DFT results

Q: What does DFT-PBE give for the (010) surface of HfTiGe2 in Amm2 (5.8 Å film)?
A: The mean distance to the nearest neighbour is 2.679 Å, the distance between the film's outermost nuclei is 4.204 Å and the shortest distance between two atoms is 2.635 Å.

Task: estimate the DFT-PBE result for the (100) surface of HfNb2C3 in C2/m (9.6 Å film).
Answer: mean distance to the nearest neighbour 2.185 Å, distance between the film's outermost nuclei 7.896 Å and shortest distance between two atoms 2.109 Å

Q: What does DFT-PBE give for ordered In0.5Al0.5N (11-20) in #156 (5.0 Å thin film)?
A: The mean distance to the nearest neighbour is 1.918 Å, the distance between the film's outermost nuclei is 3.622 Å and the shortest distance between two atoms is 1.821 Å.

Task: estimate the DFT-PBEsol result for the (11-20) surface of In2AlAs3 in P3m1 (8.4 Å film).
Answer: mean distance to the nearest neighbour 2.531 Å, distance between the film's outermost nuclei 7.091 Å and shortest distance between two atoms 2.437 Å

Q: What does DFT-PBE give for ordered PbSe0.5Te0.5 (11-20) in #166 (6.8 Å thin film)?
A: The mean distance to the nearest neighbour is 3.072 Å, the distance between the film's outermost nuclei is 4.624 Å and the shortest distance between two atoms is 3.011 Å.

Task: estimate the DFT-PBEsol result for Co1 Ni2 Si6 (110) in #71 (9.3 Å thin film).
Answer: mean distance to the nearest neighbour 2.286 Å, distance between the film's outermost nuclei 7.519 Å and shortest distance between two atoms 2.262 Å

Task: estimate the DFT-PBE result for the (001) surface of HfTa2C3 in Immm (9.6 Å film).
Answer: mean distance to the nearest neighbour 2.212 Å, distance between the film's outermost nuclei 8.091 Å and shortest distance between two atoms 2.126 Å

Q: What does DFT-PBEsol give for a slab cut parallel to the (100) plane of ordered Mg0.6Zn0.4O (approximately 13 Å thick, {211} in cubic notation, with cadmium replacing the outermost zinc)?
A: The mean distance to the nearest neighbour is 2.068 Å, the height between the outermost atoms is 12.39 Å and the distance from a replaced site to the nearest atom of the rest of the film is 2.157 Å.

Q: What does DFT-PBE give for Ga1 In1 P1 Sb1 (11-20) in #156 (8.5 Å thin film)?
A: The mean distance to the nearest neighbour is 2.522 Å, the distance between the film's outermost nuclei is 7.681 Å and the shortest distance between two atoms is 2.375 Å.

Q: What does DFT-PBEsol give for Co1 Cr1 Fe1 Zn1 (110) in #216 (8.2 Å thin film) (remark: doubtful)?
A: The mean distance to the nearest neighbour is 2.366 Å, the distance between the film's outermost nuclei is 7.076 Å and the shortest distance between two atoms is 2.203 Å.

Task: estimate the DFT-PBE result for Al1 As3 Ga2 (100) in #44 (10.2 Å thin film).
Answer: mean distance to the nearest neighbour 2.470 Å, distance between the film's outermost nuclei 8.606 Å and shortest distance between two atoms 2.443 Å

Task: estimate the DFT-PBEsol result for the (010) surface plane of calcium difluoride (CaF2) in #62 (3.6 Å thin film).
Answer: mean distance to the nearest neighbour 2.224 Å, distance between the film's outermost nuclei 2.032 Å and shortest distance between two atoms 2.224 Å

Task: estimate the DFT-PBEsol result for Al1 As1 Cr2 (100) in #4 (14.0 Å thin film).
Answer: mean distance to the nearest neighbour 2.372 Å, distance between the film's outermost nuclei 13.43 Å and shortest distance between two atoms 2.193 Å

Q: What does DFT-PBEsol give for Bi2 Ca1 (001) in #63 (9.0 Å thin film)?
A: The mean distance to the nearest neighbour is 3.114 Å, the distance between the film's outermost nuclei is 6.862 Å and the shortest distance between two atoms is 3.015 Å.

Task: estimate the DFT-PBE result for B1 hafnium(IV) carbide (001) (11.6 Å thin film).
Answer: mean distance to the nearest neighbour 2.277 Å, distance between the film's outermost nuclei 9.314 Å and shortest distance between two atoms 2.223 Å

Task: estimate the DFT-PBE result for Al2 Co1 Pt1 (110) in #123 (4.2 Å thin film).
Answer: mean distance to the nearest neighbour 2.508 Å, distance between the film's outermost nuclei 2.236 Å and shortest distance between two atoms 2.473 Å

Task: estimate the DFT-r2SCAN result for Ni1 Pt3 Si4 (010) in #11 (8.8 Å thin film).
Answer: mean distance to the nearest neighbour 2.328 Å, distance between the film's outermost nuclei 7.148 Å and shortest distance between two atoms 2.210 Å

Q: What does DFT-r2SCAN give for ordered SrSe0.5S0.5 (110) in #123 (12.4 Å thin film)?
A: The mean distance to the nearest neighbour is 3.029 Å, the distance between the film's outermost nuclei is 9.455 Å and the shortest distance between two atoms is 2.960 Å.

Q: What does DFT-PBE give for a slab cut parallel to the (110) plane of wolfram (W) (approx. thickness 11 Å, Ti instead of the outermost W)?
A: The mean distance to the nearest neighbour is 2.725 Å, the height between the outermost atoms is 8.887 Å and the distance from a replaced site to the nearest atom of the rest of the film is 2.720 Å.

Task: estimate the DFT-PBEsol result for Mo1 W2 (001) in #139 (18.9 Å thin film).
Answer: mean distance to the nearest neighbour 2.686 Å, distance between the film's outermost nuclei 16.97 Å and shortest distance between two atoms 2.616 Å

Q: What does DFT-PBEsol give for the (11-20) surface of CoPd in P-6m2 (9.3 Å film)?
A: The mean distance to the nearest neighbour is 2.436 Å, the distance between the film's outermost nuclei is 8.130 Å and the shortest distance between two atoms is 2.294 Å.

Task: estimate the DFT-PBE result for the (110) surface of TiGeSi in F222 (8.5 Å film).
Answer: mean distance to the nearest neighbour 2.547 Å, distance between the film's outermost nuclei 7.613 Å and shortest distance between two atoms 2.501 Å

Q: What does DFT-r2SCAN give for Pt1 Sn4 (110) in #68 (11.2 Å thin film)?
A: The mean distance to the nearest neighbour is 2.722 Å, the distance between the film's outermost nuclei is 10.36 Å and the shortest distance between two atoms is 2.691 Å.

Task: estimate the PBE+D3(BJ) result for a sheet of FeNbTe3 in P21/m (1 layer).
Answer: mean distance to the nearest neighbour 2.664 Å, height between the outermost atoms 4.560 Å, lattice constant a 3.382 Å and lattice constant b 10.27 Å